First-principles data

When BaCaSn2O6 in P4/mmm is calculated with r2SCAN, the density is 6.252 g/cm³, the mean distance to the nearest neighbour is 2.194 Å, the lattice constant a is 4.080 Å, the lattice constant c is 8.152 Å and the mean distance from the Ca site to its 12 nearest neighbours is 2.843 Å.